Mo₃NbSe₈ (space group P6̄m2, no. 187) by r2SCAN+rVV10 (remark: doubtful: it includes the strain energy of another functional's geometry) → formation energy -0.8 eV per atom
As₂O₂Se (space group I4/mmm, no. 139) by PBEsol → lowest optical phonon at the zone centre (negative if imaginary) -185.1 cm⁻¹